{"formula": "trigonal VSn3Se8", "sg": "P-3m1", "case": "-2.25% biaxial strain in the (0001) plane", "xc": "r2SCAN+D3(BJ)", "computed VBM–CBM gap [eV]": 0.0}
{"formula": "monoclinic C5H4N2O2", "sg": "P21/m", "case": "at 1 GPa", "xc": "r2SCAN+D3(BJ)", "remark": "without LO-TO splitting", "highest-frequency Γ mode without LO–TO splitting [cm⁻¹]": 3272}
{"formula": "Hg2Zn3Te5", "sg": "I-4m2", "case": "-3% biaxial strain in the (001) plane", "xc": "SevenNet-l3i5 (machine-learned potential)", "atomic volume [A^3/atom]": 32}
{"formula": "tetragonal Y2Mn3FeSi4", "sg": "P-4m2", "xc": "PET-OMat-S (machine-learned potential)", "lowest optical phonon frequency at Γ (imaginary shown as negative) [cm⁻¹]": 112.4}